Calculated properties

Task: estimate the PBE+D3(BJ) result for NaMgAs [P4/nmm].
Answer: calculated direct gap E_g,dir 1.103 eV